Calculations on $\mathrm{Pt_{Ga}}$ in zinc blende GaAs (net charge -1 e) with HSE06 (remark: rough, as its electronic state depends on the k-points; the force constants are rough) yield a smallest eigenvalue of the on-site force-constant matrix of Pt of 7.0 eV/Å², a Pt self-force constant in the principal direction of intermediate stiffness of 13.4 eV/Å² and a Pt self-force constant along the stiffest principal axis of 13.7 eV/Å².
Calculations on $\mathrm{Pt_{Mg}}$ in MgO in Fm-3m (neutral defect with 2 unpaired electrons) with r2SCAN yield a Pt self-force constant (same in all directions) of 16.2 eV/Å².
Calculations on $\mathrm{Pt_{i}}$ in c-Si (neutral charge state) with r2SCAN (remark: rough, as an atom is too loosely held to be harmonic) yield a smallest eigenvalue of the on-site force-constant matrix of Pt of 0.9 eV/Å², a Pt self-force constant in the principal direction of intermediate stiffness of 11.4 eV/Å² and a Pt self-force constant along the stiffest principal axis of 11.4 eV/Å².
Calculations on Pt on Ge's site in zinc-blende GeSi in F-43m (ordered model, neutral) with r2SCAN (remark: rough, as its electronic state depends on the k-points; rough, as an atom is too loosely held to be harmonic) yield a smallest eigenvalue of the on-site force-constant matrix of Pt of 13.3 eV/Å², a Pt self-force constant in the principal direction of intermediate stiffness of 13.3 eV/Å² and a Pt self-force constant along the stiffest principal axis of 18.7 eV/Å².
Calculations on $\mathrm{Pt_{Ge}}$ in diamond-cubic Ge in Fd-3m (neutral charge state) with r2SCAN (remark: rough, as its electronic state depends on the k-points) yield a smallest eigenvalue of the on-site force-constant matrix of Pt of 12.2 eV/Å², a Pt self-force constant in the principal direction of intermediate stiffness of 12.2 eV/Å² and a Pt self-force constant along the stiffest principal axis of 16.8 eV/Å².